First-principles data

crystal; case; method; remark; result
interstitial B at the coincidence interface of Al-terminated θ-CuAl2(001) with TiN(001); one impurity atom per 0.72 nm², near-coincidence match of 1:4 surface cells, in-plane rotation 0°, misfit accommodated by straining TiN 0.3% and 0.3%; r²SCAN; "not checked against measurements; an idealized interface, with no sites tried inside the TiN"; surface segregation energy of an interstitial solute from bulk CuAl2 onto the TiN fracture surface (< 0 when bound) 0.47 eV
interstitial H at the metastable form of the coincidence interface of Al-terminated θ-CuAl2(001) with Ta-terminated WC-type TaN(0001); one solute atom per 1.08 nm², matched at 3:15 surface cells, rotated by 15°, TaN strained by 0.1% and -3.7%; r²SCAN; "not checked against measurements; an idealized interface, with no sites tried inside the TaN; the clean interface may be only metastable; the fracture surfaces are metastable; the host has moments that may be an artifact; the conductor would break within itself first"; surface segregation energy of an interstitial solute from bulk CuAl2 onto the TaN fracture surface (< 0 when bound) -1.81 eV